Simulation summary

r2SCAN meta-GGA run on orthorhombic As3InRh4 in Imm2 finished: product of λ and the phonons' mean square energy in r2SCAN = 78 meV², logarithmic mean energy of the phonons that couple in r2SCAN = 12.0 meV
r2SCAN meta-GGA run on monoclinic BiNaS2 in C2/c finished: electronic permittivity = 9.34, lowest optical vibration at Γ = 53 cm⁻¹, highest vibration at Γ, with the longitudinal shift = 289 cm⁻¹, mean frequency of the polar vibrations = 107 cm⁻¹
r²SCAN, of the electrons alone, at long wavelengths run on LiInSe2 in R-3m finished: birefringence = 0.248, refractive index = 2.710 [expt.: LiInSe2 (Pna21): refractive index = 2.2566 (single crystal, at 10000 nm, greatest principal value, as-grown crystal, n_Z)]
r2SCAN meta-GGA run on zinc-blende ClCu in F-43m finished: electronic permittivity by r2SCAN = 4.53 [expt.: electronic permittivity = 3.57 (zincblende)]
HSE06 hybrid DFT run on orthorhombic As7Cl2Ga9S2 in Cmc21 finished: calculated band gap = 1.68 eV
r²SCAN+rVV10 run on K4TeS2 in R-3m, temperature: 300 finished: lattice thermal conductivity in its best direction at 300 K by the Boltzmann equation in r2SCAN = 1.25 W/(m K), lattice thermal conductivity in its worst direction at 300 K by the Boltzmann equation in r2SCAN = 1.10 W/(m K), ratio of the best direction's lattice thermal conductivity to the worst's at 300 K by the Boltzmann equation in r2SCAN = 1.13, mean lattice thermal conductivity with one isotope of each element at 300 K by the Boltzmann equation in r2SCAN = 1.20 W/(m K), mean width of the phonons, as a share of their frequency, in r2SCAN with dispersion forces at 300 K = 6.8 %, share of the lattice thermal conductivity that is tunnelling between modes in r2SCAN with dispersion forces at 300 K = 16 %
r²SCAN+rVV10 run on trigonal Fe2Ga2S5 in P-3m1 finished: magnetic moment = 0.00 μB/atom
HSE06 hybrid DFT run on tetragonal Ag2Br4Hg in I-4 finished: calculated least direct gap = 2.40 eV